| formula | case | method | remark | net GPC (Si, 400 °C) [atoms/nm²] | net GPC (Zr, 400 °C) [atoms/nm²] |
|---|---|---|---|---|---|
| thermal ALD of ZrSi2 on Si-terminated ZrSi2(021) (axes c < a < b) from Zr(CH3)2Cp2, then Si3H8 | doses: 10 Pa for 2 s then 100 Pa for 10 s, with 5 s purges | a mean-field microkinetic model on RPBE//rev-vdW-DF2 (worse than guessing on published processes) | this model missed its lab check; the model has no sink for the precursor's carbon, so any that stays limits growth; no growth of ZrSi2; that may be false, as this functional puts deposition too far uphill | 0.00 | 0.00 |